Simulation summary

r²SCAN predicts that SrPb3O [P4/nmm] has a mean atomic volume of 26.2 A^3/atom.